Simulation summary

Calculations on a C–vacancy defect pair (C_N–V_B) in h-BN (defect charge -1, spin quantum number S = 1/2, quasi-C1 symmetry, lattice fixed at experiment) with DD-PBE0 on HSE06 geometries (remark: a lower, rearranged state exists) yield a total boron spin population of 0.19 electrons, a total carbon spin population of 0.62 electrons and a total nitrogen spin population of 0.19 electrons.